At the DFT (PBEsol) level, the (100) surface of RuIrNiSi6 (space group Imm2) (7.8 Å film) shows a mean distance to the nearest neighbour of 2.350 Å, a distance between the film's outermost nuclei of 5.852 Å and a shortest distance between two atoms of 2.285 Å. At the DFT (PBE) level, AlGaP2 (11-20) (space group P3m1, trigonal) (thickness t = 7.8 Å) shows a mean distance to the nearest neighbour of 2.339 Å, a distance between the film's outermost nuclei of 6.190 Å and a shortest distance between two atoms of 2.314 Å.